First-principles data

Calculations on K3P6N11 (#213) with HSE06 yield a calculated band gap of 5.40 eV.

Calculations on TaPtZn (P-62m) with r2SCAN yield a resistivity times mean free path along worst axis of 45.8 ×10⁻¹⁶ Ω m².

Calculations on RbCd(SCN)3 (P21/c) with r2SCAN yield an electron effective mass of 2.60 electron masses.

With r2SCAN, we obtain for CaGdCuSe2S (#63) a volume of 22.4 Å³ per atom.

With r²SCAN+rVV10, we obtain for NaLiSr2Br6 (#146) a mean Bader charge (Na) of 0.87 e, a mean Bader charge (Li) of 0.92 e, a mean Bader charge (Sr) of 1.60 e and a mean Bader charge (Br) of -0.83 e.

Calculations on V3Si (#121) with r2SCAN yield a mean Bader charge (V) of 0.52 e and a mean Bader charge (Si) of -1.57 e.

With r²SCAN+U+rVV10, we obtain for HgMoCl5 (#2) a mean Bader basin volume (Hg) of 23.9 Å³, a mean Bader basin volume (Mo) of 14.1 Å³ and a mean Bader basin volume (Cl) of 30.8 Å³.

Calculations on MnNi2Ge3 (#65) with r2SCAN yield a largest spin moment within a sphere of 2.95 μB.